crystal & space group & case & functional & remark & result & observed \\
\hline
D019 MoCo3 & P63/mmc & (0001) surface, 8.2 Å film & DFT (LDA) & - & computed band gap 0.00 eV & - \\
Li$_{4}$NI & R$\bar{3}$m, rhombohedral & - & DFT-PBE & - & shear modulus (Hill average) 20.52 GPa; Young's modulus (Hill average) 51.26 GPa; elastic constant C11 63.52 GPa; elastic constant C12 29.39 GPa & - \\
ScSbSe$_{2}$Te & R3m, rhombohedral & atomically thin sheet, 3-layer stack & DFT (LDA) & doubtful & work function 5.78 eV & - \\
TiRh & P-6m2 & (11-20) surface, 5.7 Å film & WC & doubtful: it includes the strain energy of another functional's geometry & surface energy 1.87 J/m² & - \\
D023-ZrGa$_{3}$ (100) & - & 6.0-Å-thick slab & DFT (r2SCAN) & - & density of states within about 0.2 eV of the Fermi level 0.381 states/eV per atom & - \\
theta-CuGa2 & P4/mmm & (001) surface, 5.8 Å film & DFT-PBEsol & - & work function 4.47 eV & - \\
ScInAl$_{2}$O$_{6}$ & R3, rhombohedral & - & DFT-PBEsol & - & volume 10.3 Å³ per atom & - \\
Hg2ZnTe3 & P1 & As substituting for Te (site 5 of 6), 1 in 12 & PBE+D3 & doubtful: it includes the strain energy of another functional's geometry & substitution energy 0.86 eV & - \\
HfTaTe4 & P2/m & sheet, 2 layers & r²SCAN+rVV10 & - & density of states within about 0.2 eV of the Fermi level 0.495 states/eV per atom & - \\
TaNbTc$_{2}$ (110) & Fm$\bar{3}$m, cubic & 6.8-Å-thick slab & DFT-PBEsol & doubtful & density of states within about 0.2 eV of the Fermi level 0.860 states/eV per atom & - \\
SnGeSe$_{2}$ & Pmn2$_{1}$, orthorhombic & - & hybrid DFT (HSE06) & - & computed band gap 1.09 eV & - \\
InAl4Sb5 & R3m & (11-20) surface, 4.4 Å film & PET-OMat-S (machine-learned potential) & - & surface energy 0.41 J/m² & - \\
SnPtS$_{2}$Se$_{2}$ & C2/m, monoclinic & - & rev-vdW-DF2 & - & computed band gap 0.25 eV & - \\
NbSSe & P-3m1 & As substituting for Se, 1 in 8 & PBE+D3(BJ) & - & density of states within about 0.4 eV of the Fermi level 0.725 states/eV per atom & - \\
ZrTiC$_{2}$ (010) & Pmmn, orthorhombic & 4.8-Å-thick slab & DFT-PBEsol & - & work function 4.19 eV & - \\
ScAlN$_{2}$ (11$\bar{2}$0) & P3m1, trigonal & 10.0-Å-thick slab & DFT-PBEsol & - & mean distance to the nearest neighbour 1.905 Å; distance between the film's outermost nuclei 8.587 Å; shortest distance between two atoms 1.811 Å & - \\
4H-gallium selenide & - & atomically thin sheet, 3-layer stack & PBE+D3(BJ) & - & cleavage energy 0.30 J/m² & - \\
TiSnSe4 & P2/m & sheet, 1 layer & MACE-MPA-0 (machine-learned potential) & doubtful: it includes the strain energy of another functional's geometry & formation energy -0.68 eV per atom & - \\
Sb$_{2}$STe$_{2}$ & R3m, rhombohedral & atomically thin sheet, number of layers: 1 & PBE+D3(BJ) & - & cleavage energy 0.49 J/m² & - \\
TiTaSi$_{4}$ (010) & Amm2, orthorhombic & 3.5-Å-thick slab & DFT (LDA) & - & work function 4.70 eV & - \\
Bi$_{2}$Sb$_{2}$Se$_{3}$Te$_{3}$ & C2/m, monoclinic & - & r²SCAN+D4 & - & volume 31.2 Å³ per atom & - \\
ZnSn$_{2}$O$_{5}$ (001) & Cmcm, orthorhombic & 10.3-Å-thick slab & DFT-PBE & - & ionization potential 6.60 eV & - \\
triiron aluminide (Fe$_{3}$Al) & Fm$\bar{3}$m, cubic & - & DFT-PBEsol & - & density of states within about 0.4 eV of the Fermi level 0.969 states/eV per atom; spin polarisation near the Fermi level -25.29 %; largest spin moment on one atom 2.337 μB & ordered moment 1.46 μB (D03, for Fe, 298 K, A site, neutron diffraction) \\
pyrite-type CdSe$_{2}$ & Pa$\bar{3}$, cubic & P$_\text{Se}$ defect, 1 of 16 replaced & DFT-PBEsol & - & lattice constant a 6.587 Å; mean distance from the doped site to its nearest neighbour 2.270 Å; change in volume per atom -1.139 % & - \\